Crystal  System  Functional  Remark  Ground-state Bader charge of Hf [e]  QTAIM charge of Hf in the presence of the core hole, including the hole's charge [e]  Adsorbate's uptake of Bader electrons in response to core ionisation (overstates the charge transfer)
bare monoclinic HfO2(-111)  Hf atom (in C4H12HfN2; bonded to 2 N, and to 3 O of the surface) of the adsorbed product of the step Hf(NMe2)3* → Hf(NMe2)2* + NMe2* (earlier: Hf(NMe2)4 dissociates at its bond to NMe2), coverage 0.76 per nm²  r²SCAN on r²SCAN+rVV10 geometries  the product may have lower forms  2.43  2.49  0.46